1. amorphous In-Ga-Zn oxide (In:Ga:Zn = 1:4:1), O atom (neighbours Ga at 1.86 Å (which has 4 O), Ga at 1.94 Å (4 O), Zn at 2.07 Å (5 O), In at 2.35 Å (6 O); 3.4 Å from the defect) at an O vacancy holding one H (charge -1; as H on metal; the missing O was bonded to 1 In and 2 Ga; nearest metals In at 1.8 Å, Ga at 1.8 Å, Ga at 2.4 Å, Ga at 3.2 Å and Ga at 3.3 Å): r2SCAN (remark: such values missed their lab check; a learned potential made the glass; metals trap two of the electrons, and in HSE06 such forms are almost never as stable as charge +1) ¹⁷O NMR quadrupolar coupling parameter C_Q 2.90 MHz, EFG asymmetry parameter η 0.45
2. non-crystalline In-Zn oxide of metal composition In:Zn = 1:5, O atom (bonded to 1 In and 4 Zn at 2.01 to 2.31 Å), defect-free, melt-quenched sample 5: r2SCAN (remark: such values missed their lab check; a learned potential made the glass) ¹⁷O NMR quadrupolar coupling parameter C_Q 2.44 MHz, EFG asymmetry parameter η 0.79
3. amorphous In-Ga oxide (In:Ga = 3:1), O atom (bonded to 2 In and 1 Ga; 2.53 Å from the defect) at interstitial H (charge -1; as a hydroxyl; nearest metals Ga at 2.4 Å, In at 2.4 Å, In at 2.5 Å, In at 2.7 Å and In at 3.5 Å): LAK on r2SCAN geometries (remark: such values missed their lab check; a learned potential made the glass; metals trap two of the electrons, and in HSE06 such forms are almost never as stable as charge +1; includes a lasting rearrangement of the glass; the sign means little, as η is near 1) ¹⁷O NMR quadrupolar coupling parameter C_Q -4.02 MHz
4. amorphous In-Ga oxide (In:Ga = 1:5), O atom (bonded to 3 Ga at 1.86 to 1.97 Å), defect-free, quenched sample 8: HSE06 on r2SCAN geometries (remark: such values missed their lab check; a learned potential made the glass) ¹⁷O NMR quadrupolar coupling parameter C_Q 5.66 MHz
5. amorphous InGaZnO_x (In/Ga/Zn molar ratio 3/2/1), O atom (bonded to 2 In and 1 Ga at 1.85 to 2.12 Å), defect-free, melt-quenched sample 4: r2SCAN (remark: such values missed their lab check; a learned potential made the glass) ¹⁷O NMR quadrupolar coupling parameter C_Q 5.66 MHz, EFG asymmetry parameter η 0.46
6. amorphous InGaZnO_x (In/Ga/Zn molar ratio 1/1/2), O atom (bonded to 1 In, 2 Ga and 1 Zn; to 1 In and 2 Ga without the defect; 3.40 Å from the defect) at an O vacancy holding one H (charge -1; as H on metal; the missing O was bonded to 1 In, 1 Ga and 2 Zn; nearest metals In at 1.7 Å, Zn at 2.1 Å, Zn at 2.2 Å, Ga at 2.6 Å and Ga at 3.5 Å): r2SCAN (remark: such values missed their lab check; a learned potential made the glass; metals trap two of the electrons, and in HSE06 such forms are almost never as stable as charge +1) ¹⁷O NMR quadrupolar coupling parameter C_Q 2.97 MHz, EFG asymmetry parameter η 0.60
7. amorphous InGaZnO_x (In/Ga/Zn molar ratio 1/3/6), O atom (neighbours Zn at 1.87 Å (which has 4 O), Zn at 1.90 Å (4 O), Zn at 1.93 Å (4 O); 2.41 Å from the defect) at an O vacancy holding one H (charge +1; as H on metal; the missing O was bonded to 1 Ga and 3 Zn; nearest metals Zn at 1.7 Å, Zn at 2.1 Å, Ga at 2.7 Å, Zn at 2.7 Å and Ga at 3.5 Å): r2SCAN (remark: such values missed their lab check; a learned potential made the glass) ¹⁷O NMR quadrupolar coupling parameter C_Q 2.67 MHz, EFG asymmetry parameter η 0.33
8. amorphous Ga-Zn oxide (Ga:Zn = 1:1), O atom (bonded to 1 Ga and 2 Zn; 3.10 Å from the defect) at an O vacancy (charge +2; the missing O was bonded to 1 Ga and 2 Zn; nearest metals Zn at 1.9 Å, Ga at 2.4 Å, Zn at 2.4 Å, Ga at 2.7 Å and Zn at 2.8 Å): HSE06 on r2SCAN geometries (remark: such values missed their lab check; a learned potential made the glass; the sign means little, as η is near 1) ¹⁷O NMR quadrupolar coupling parameter C_Q 3.39 MHz
9. amorphous InGaZnO_x (In/Ga/Zn molar ratio 10/1/1), O atom (bonded to 2 In and 1 Ga at 1.86 to 2.10 Å), defect-free, melt-quenched sample 7: HSE06 on r2SCAN geometries (remark: such values missed their lab check; a learned potential made the glass) ¹⁷O NMR quadrupolar coupling parameter C_Q 5.70 MHz
10. amorphous InGaZnO_x (In/Ga/Zn molar ratio 2/1/1), O atom (of a hydroxyl; neighbours Zn at 2.02 Å (which has 5 O), In at 2.19 Å (6 O), In at 2.56 Å (5 O); H at 0.981 Å; 0.98 Å from the defect) at two interstitial H from a split H2 (charge 0; as one H on metal and a hydroxyl; the metals nearest to either H are In at 1.7 Å, Zn at 2.5 Å, Ga at 2.6 Å, In at 2.6 Å and Ga at 3.0 Å): r2SCAN (remark: such values missed their lab check; a learned potential made the glass; the structure isn't a minimum in HSE06; the sign means little, as η is near 1) ¹⁷O NMR quadrupolar coupling parameter C_Q 5.55 MHz, EFG asymmetry parameter η 0.91
11. amorphous InGaZnO4 quenched at 3 K/ps, O atom (bonded to 2 In and 2 Zn at 1.88 to 2.43 Å), defect-free, melt-quenched sample 6: HSE06 on r2SCAN geometries (remark: such values missed their lab check; a learned potential made the glass) ¹⁷O NMR quadrupolar coupling parameter C_Q 4.38 MHz
12. non-crystalline Ga-Zn oxide of metal composition Ga:Zn = 1:2, O atom (bonded to 2 Ga and 2 Zn; 3.70 Å from the defect) at an O vacancy (charge +2; the missing O was bonded to 1 Ga and 3 Zn; nearest metals Ga at 1.8 Å, Zn at 2.2 Å, Zn at 2.3 Å, Zn at 2.3 Å and Zn at 3.1 Å): r2SCAN (remark: such values missed their lab check; a learned potential made the glass) ¹⁷O NMR quadrupolar coupling parameter C_Q 1.44 MHz, EFG asymmetry parameter η 0.52
13. non-crystalline In-Zn oxide of metal composition In:Zn = 1:3, O atom (bonded to 3 In; to 3 In and 1 Zn without the defect; 3.76 Å from the defect) at an O vacancy holding two H (charge +2; as one H on metal and a hydroxyl; the missing O was bonded to 1 In and 3 Zn; nearest metals In at 1.9 Å, Zn at 2.2 Å, Zn at 2.2 Å, Zn at 2.3 Å and In at 3.3 Å): r2SCAN (remark: such values missed their lab check; a learned potential made the glass) ¹⁷O NMR quadrupolar coupling parameter C_Q 5.83 MHz, EFG asymmetry parameter η 0.75
14. non-crystalline In-Zn oxide of metal composition In:Zn = 1:2, O atom (bonded to 1 In and 3 Zn; 3.09 Å from the defect) at an O vacancy (charge 0; the missing O was bonded to 3 In and 2 Zn; nearest metals Zn at 1.6 Å, In at 1.9 Å, In at 2.4 Å, Zn at 2.4 Å and In at 2.7 Å): HSE06 on r2SCAN geometries (remark: such values missed their lab check; a learned potential made the glass; includes a lasting rearrangement of the glass) ¹⁷O NMR quadrupolar coupling parameter C_Q -1.90 MHz
15. amorphous InGaZnO_x (In/Ga/Zn molar ratio 1/3/2), O atom (bonded to 1 In, 1 Ga and 1 Zn; 1.84 Å from the defect) at interstitial H (charge -1; as a hydroxyl; nearest metals Zn at 2.3 Å, Zn at 2.4 Å, Ga at 2.6 Å, In at 2.6 Å and In at 3.0 Å): HSE06 on r2SCAN geometries (remark: such values missed their lab check; a learned potential made the glass; metals trap two of the electrons, and in HSE06 such forms are almost never as stable as charge +1) ¹⁷O NMR quadrupolar coupling parameter C_Q 5.10 MHz
16. amorphous InGaZnO_x (In/Ga/Zn molar ratio 2/1/3), O atom (bonded to 1 In, 1 Ga and 1 Zn at 1.79 to 2.13 Å), defect-free, melt-quenched sample 3: HSE06 on r2SCAN geometries (remark: such values missed their lab check; a learned potential made the glass) ¹⁷O NMR quadrupolar coupling parameter C_Q 4.88 MHz